Computed values

| formula | symmetry | system | method | remark | mean density of states in a window of roughly ±0.2 eV centred on EF [states/eV per atom] |
|---|---|---|---|---|---|
| monoclinic Mo5Sc | C2/m | - | r²SCAN | - | 0.657 |
| LaAuAl | Imm2 | (100) surface, 6.9 Å film | r²SCAN | - | 0.736 |
| Co2Si3 | - | thin film exposing the (0001) face, thickness ≈ 9 Å, Al substituted for the outermost Si | LDA | - | 0.290 |
| Ta5W3 | P4/mmm | (110) surface, 4.6 Å film | r2SCAN+SOC | doubtful | 0.885 |